First-principles data

With r2SCAN, we obtain for the (10-10) facet of Ti4Ru (space group R-3m, rhombohedral) (d_slab = 5.1 Å) a theoretical band gap of 0.00 eV. With MS-B86bl, we obtain for Na2LiRhH6 (space group Fm-3m, cubic) a theoretical band gap of 3.51 eV. Calculations on RhPd2Pt6 (space group Immm, orthorhombic) with HSE06 yield a theoretical band gap of 0.00 eV. With PBEsol, we obtain for a (0001)-oriented film of MgAg3Zn3 (around 9 Å in thickness, indices relative to the ordered structure's axes, outermost Ag exchanged for Cu) a theoretical band gap of 0.00 eV. Calculations on Ba3Sr3TiO8 (space group C2/m, monoclinic) with HSE06 (remark: doubtful: two programs disagree under PBEsol) yield a theoretical band gap of 3.82 eV. With r2SCAN, we obtain for MgCd4O5 (space group I4/m, tetragonal) a theoretical band gap of 0.54 eV. With HSE06, we obtain for the (110) facet of TiNbVIr (space group F-43m, cubic) (d_slab = 6.5 Å) a theoretical band gap of 0.00 eV. Calculations on the (11-20) facet of Cu3Al4 (space group R-3m, rhombohedral) (d_slab = 5.6 Å) with r2SCAN yield a theoretical band gap of 0.00 eV. Calculations on the (110) facet of AgIn4 (space group I4/mmm, tetragonal) (d_slab = 9.3 Å) with r2SCAN yield a theoretical band gap of 0.00 eV. Calculations on the (001) facet of HfCo4Ge6 (space group I-42m, tetragonal) (d_slab = 12.8 Å) with HSE03 yield a theoretical band gap of 0.00 eV. Calculations on the (010) facet of TaNb2Mo3 (space group Cmm2, orthorhombic) (d_slab = 11.4 Å) with HSE06 yield a theoretical band gap of 0.00 eV. With PBEsol, we obtain for the (010) surface of VNbO4 (space group Pbcn) (17.2 Å film) a theoretical band gap of 0.00 eV. Calculations on the (100) facet of ScHf2Si2 (space group P4/mbm, tetragonal) (d_slab = 3.5 Å) with PBEsol yield a theoretical band gap of 0.00 eV. With LDA, we obtain for the (010) facet of Zr3Co2Ga4 (space group C2/m, monoclinic) (d_slab = 8.1 Å) a theoretical band gap of 0.00 eV. With LDA, we obtain for a (10-10)-oriented film of Be3N2 (triberyllium dinitride) (~7 Å thick) a theoretical band gap of 3.34 eV. Calculations on a 2D sheet of RhGaSe3 (space group P21/m, monoclinic) (3-layer) with rVV10 yield a theoretical band gap of 0.56 eV. With HSE06, we obtain for Fe5Co3PtNi (space group P4mm, tetragonal) a theoretical band gap of 0.00 eV. Calculations on BaSrTi2O6 (BST 50/50) (space group R3m, rhombohedral) with HSE06 yield a theoretical band gap of 3.84 eV. Measurements on Ba0.5Sr0.5TiO3 (alloy, Pm-3m) find an optical gap of 3.96 eV (film). Calculations on the (110) facet of Al2PSb (space group I-42d, tetragonal) (d_slab = 6.2 Å) with HSE12 yield a theoretical band gap of 0.86 eV. With B1WC, we obtain for In2Al3As4Sb (space group Imm2, orthorhombic) a theoretical band gap of 1.45 eV. Calculations on the (10-10) facet of MgHfN2 (space group R-3m, rhombohedral) (d_slab = 3.7 Å) with GAM yield a theoretical band gap of 0.46 eV. Calculations on the (110) surface of WPd5Cu4 (space group P4/mmm) (7.9 Å film) with HISS yield a theoretical band gap of 0.00 eV. With HSE06, we obtain for TaVSi2AsP (space group P4mm, tetragonal) a theoretical band gap of 0.00 eV. Calculations on the (10-11) facet of Co2Al3 (space group R-3m, rhombohedral) (d_slab = 7.1 Å) with HSE06 yield a theoretical band gap of 0.00 eV. Calculations on the (010) surface of YAsS (space group Pnma) (7.5 Å film) with SCAN+rVV10 yield a theoretical band gap of 0.55 eV. With r²SCAN+D3(BJ), we obtain for ZrPd2O6 (space group P-31m, trigonal) a theoretical band gap of 1.55 eV. With PBEsol, we obtain for the (100) facet of La3Cu2Zn7 (space group C2/m, monoclinic) (d_slab = 8.8 Å) a theoretical band gap of 0.00 eV. With r2SCAN, we obtain for the (110) facet of MgTaRu2 (space group Fm-3m, cubic) (d_slab = 4.4 Å) a theoretical band gap of 0.00 eV. With HSE06, we obtain for the (010) facet of BaPt2InSn (space group P21/m, monoclinic) (d_slab = 4.7 Å) a theoretical band gap of 0.00 eV. Calculations on Ac2La4O8IBr (space group I4/mmm, tetragonal) with DD-r²SCANH yield a theoretical band gap of 4.92 eV. With N12, we obtain for the (110) facet of Ti2Nb2CN3 (space group P4mm, tetragonal) (d_slab = 4.3 Å) a theoretical band gap of 0.00 eV. Calculations on BaRh4Sn6 (space group I-42m, tetragonal) with PBEsol yield a theoretical band gap of 0.00 eV.